Computed values

Task: estimate the HSE06 hybrid DFT result for a Si vacancy near the interface of SiO2 on 4H-SiC(11-20) (in 4H-SiC, 3.8 Å from interface 2, site coordinated by 4 C) (remark: one site in one model; the defect moves or rebonds away from this site; this method missed its lab check).
Answer: vertical level above valence band of 4H-SiC (charge +1 to 0) 2.50 eV, relaxation energy after the vertical transition (charge +1 to 0) 0.46 eV, vertical level above valence band of 4H-SiC (charge 0 to +1) 1.51 eV, relaxation energy after the vertical transition (charge 0 to +1) 0.53 eV and mass-weighted displacement ΔQ between the charge states (+1/0) 1.7 amu^½ Å